DFT results

| compound | symmetry | system | method | remark | result |
|---|---|---|---|---|---|
| hcp cobalt metal | - | substitutional titanium dopant (Ti_Co), 6.25% Ti | vdW-DF2 | doubtful | density of states within about 0.4 eV of the Fermi level 1.188 states/eV per atom; spin polarisation near the Fermi level -27.15 %; net spin moment of the cell 19.56 μB; largest spin moment on one atom 1.442 μB |
| germanium(IV) selenide (GeSe2) | I-42d | substitutional niobium on the germanium site (Nb_Ge), 1 in 10 | r²SCAN+rVV10 | - | computed gap between filled and empty levels 0.649 eV |
| La4HfTi2O12 | R-3 | - | PBEsol+U | - | computed band gap 3.63 eV |
| Mg2Mo3O8 | P63mc | Bi substituting for Mo, 1 in 6 | r²SCAN+D3(BJ) | doubtful: it includes the strain energy of another functional's geometry | substitution energy 5.31 eV |
| Au4In5Sn3 | I-42m | - | DFT-LDA | - | computed band gap 0.00 eV |
| ScZrS3 | P-6c2 | - | HSE06 hybrid DFT | - | volume 21.8 Å³/atom |
| LiZnPO4 | I-4 | As substituting for P, 1 in 5 | SevenNet-0+D3(BJ) (machine-learned potential) | - | substitution energy 4.02 eV |
| Ba2MnO3 | C2/c | - | r2SCAN meta-GGA | not the ground state | formation energy -2.53 eV/atom |
| WO3 | P-421m | Pd substituting for W, 1 in 8 | DFT-LDA | doubtful: the moment doesn't fit the electron count, so bands are partly filled on this k-mesh | net spin moment of the cell 1.777 μB; largest spin moment on one atom 0.790 μB |
| VSnO4 | I41md | (110) facet, 9.2 Å film | DFT-LDA | doubtful: it includes the strain energy of another functional's geometry | surface energy 1.07 J/m2 |
| MgCd2S3 | Cmc21 | (100) facet, 6.1 Å film | WC | - | electron affinity 3.52 eV |
| Li3ClI2 | Imm2 | - | BEEF-vdW | - | hole mass (harmonic mean over directions) 1.130 m_e |